First-principles data

Formula, Space group, System, Method, Volume per atom [Å^3/atom]
BaPbO2S, P4/mmm, at 10 gigapascals, CHGNet 0.3.0 (machine-learned potential), 18.4
MgCu2-type LaAl2, -, at 3 gigapascals, PET-OMAD-S (machine-learned potential), 20.6
strontium lead hafnium oxide (SrPbHf2O6), P4/mmm, -, r²SCAN, 13.9
HfZr3S8, P1, -, SevenNet-l3i5 (machine-learned potential), 20.2